compound  symmetry  theory  average of the 6 shortest interatomic distances from the Ti site [Å]
HfSe6Ti2  #12  r2SCAN+rVV10  2.567
C4TiV2W  #12  r²SCAN  2.141
PtSe8Sn2Ti  #10  HSE06+D3  2.589
C4Hf2TiW  #12  r²SCAN  2.208
Ag2Ba2SSe4Ti  #8  GGA-PBEsol  2.570
IrO6Sr2Ti  #12  r²SCAN  1.944
Ca2O8TiY3  #8  r²SCAN  2.112
Bi2O6RuTi  #12  GGA-PBEsol  1.971
As4Fe2MoTi  #6  r²SCAN  2.570
Ge2O6TiZr  #6  HSE  2.021
O8Si3Ti  #10  r²SCAN  1.930
Se4Te2Ti3  #12  r2SCAN+D3(BJ)  2.620
Pt2Se6Ti  #12  r2SCAN+D3(BJ)  2.565
MoSeTe5Ti2  #8  r2SCAN+rVV10  2.743
S3SeTiV  #6  r2SCAN+rVV10  2.448
InTe4Ti2  #10  r²SCAN  2.789
Hf3S6Se2Ti  #12  r2SCAN+rVV10  2.464
CdO7Si2Ti  #5  r²SCAN  1.971
As3P2SbSc3Ti3  #8  GGA-PBEsol  2.618
Ti5S2Se8  C2/m  r2SCAN+rVV10  2.526